O4 P1 Y1 (P6₂22)
functional: LAK
mean electron mass: 0.60 electron masses

Mg1 P2 Pb1 (I-42d), +2.4% strain applied along the [001] axis
functional: GLLB-SC
mean electron mass: 0.12 electron masses

As1 Se1 (C2/c), under 3 GPa pressure
functional: rev-vdW-DF2
remark: doubtful
mean electron mass: 0.40 electron masses

C9H5N (P-1)
functional: rVV10
remark: doubtful
mean electron mass: 2.04 electron masses

AlB2N2As (Fmm2)
functional: LAK
mean electron mass: 0.35 electron masses

Ge1 S7 Sb4 (P-3m1), (0001) in-plane biaxial strain of +0.75%
functional: rev-vdW-DF2
remark: doubtful: the gap is so narrow that the bands may be inverted
mean electron mass: 0.20 electron masses

M'-type LuTaO₄, (010) in-plane biaxial strain of +0.75%
functional: SCAN
mean electron mass: 2.00 electron masses

Mn2GeBr6 (P-31m)
functional: r2SCAN+rVV10
remark: doubtful
mean electron mass: 2.96 electron masses